r²SCAN predicts that TiNa2O3 (space group C2/c, monoclinic) has an electronic permittivity of 3.12, a lowest optical vibration of -90 cm⁻¹ and a highest vibration at Γ, with the longitudinal shift of 877 cm⁻¹.
r²SCAN predicts that aluminum trifluoride (AlF3) (space group P6/mmm, hexagonal) has an electronic permittivity of 1.78.
r²SCAN gives Mg2VN3 (space group Cc) an electronic permittivity of 6.21, a lowest optical vibration at Γ of 162 cm⁻¹, a highest vibration at Γ, with the longitudinal shift of 919 cm⁻¹ and a mean frequency of the polar vibrations of 363 cm⁻¹.
HSE gives Li2Be(CN2)2 (space group I-42d) an electronic permittivity of 2.65, a lowest optical vibration at Γ of 84 cm⁻¹ and a highest vibration at Γ, with the longitudinal shift of 2318 cm⁻¹.
r²SCAN predicts that MgBF5 (space group Cmc21, orthorhombic) has an electronic permittivity of 1.69.
r²SCAN predicts that Hf3La4O12 (space group R-3, rhombohedral) has an electronic permittivity of 4.66, a lowest optical vibration at Γ of 75 cm⁻¹, a highest vibration at Γ, with the longitudinal shift of 761 cm⁻¹ and a mean frequency of the polar vibrations of 127 cm⁻¹.
r²SCAN gives TaTiInO6 (space group Pna21, orthorhombic) an electronic permittivity of 5.00, a lowest optical vibration at Γ of 73 cm⁻¹, a highest vibration at Γ, with the longitudinal shift of 844 cm⁻¹ and a mean frequency of the polar vibrations of 246 cm⁻¹.
HSE gives ZrHfSr2O6 (space group P21/c, monoclinic) an electronic permittivity of 3.94, a lowest optical vibration at Γ of 91 cm⁻¹, a highest vibration at Γ, with the longitudinal shift of 808 cm⁻¹ and a mean frequency of the polar vibrations of 162 cm⁻¹.
In experiments on SrF2 (Fm-3m), the electronic permittivity is 2.07 (fluorite, 80 K). r²SCAN gives strontiofluorite (strontium difluoride) an electronic permittivity of 2.16, a lowest optical vibration at Γ of 221 cm⁻¹, a highest vibration at Γ, with the longitudinal shift of 388 cm⁻¹ and a mean frequency of the polar vibrations of 221 cm⁻¹.
HSE gives LaO3H3 (space group C2/m, monoclinic) an electronic permittivity of 3.09, a lowest optical vibration at Γ of -820 cm⁻¹ and a highest vibration at Γ, with the longitudinal shift of 3854 cm⁻¹.
r²SCAN gives Li4BH4Cl3 (space group Cmc21, orthorhombic) an electronic permittivity of 2.43, a lowest optical vibration at Γ of 42 cm⁻¹ and a highest vibration at Γ, with the longitudinal shift of 2483 cm⁻¹.
r²SCAN predicts that Au3RbSe2 (space group P-3m1, trigonal) has an electronic permittivity of 6.58.
GGA-PBEsol gives LiNa2F3 (space group P-3m1, trigonal) an electronic permittivity of 1.95, a lowest optical vibration at Γ of 130 cm⁻¹, a highest vibration at Γ, with the longitudinal shift of 542 cm⁻¹ and a frequency of Li in step with its own copies of 313 cm⁻¹.
r²SCAN gives CsCdF3 (space group P63/mmc) an electronic permittivity of 2.26, a lowest optical vibration at Γ of 33 cm⁻¹ and a highest vibration at Γ, with the longitudinal shift of 514 cm⁻¹.
r²SCAN predicts that GeOsS (space group Pmn21, orthorhombic) has an electronic permittivity of 16.65, a lowest optical vibration of 111 cm⁻¹, a highest vibration at Γ, with the longitudinal shift of 451 cm⁻¹, a largest principal refractive index of 4.33 and a mean Born charge of Os of -5.29 e.
r²SCAN gives CdAgLuSe3 (space group Imm2, orthorhombic) an electronic permittivity of 8.85.